First-principles data

Ga2Al4As6H (P1) by r²SCAN+rVV10 → volume 21.4 A^3/atom
Cs7AuSn8I8O48 (C2) by r²SCAN → ΔEf -1.07 eV atom⁻¹
tetragonal Mg3Pt5B2 (magnesium platinum boride) (P4/mbm) by r²SCAN → calculated density 12.78 g/cc, cohesive energy 5.20 eV atom⁻¹, total DOS at the Fermi energy 0.333 per eV per atom
tetragonal intermetallic CsPt4Cd2In5 (P4/nmm) by r²SCAN+rVV10 → bulk modulus K 57 GPa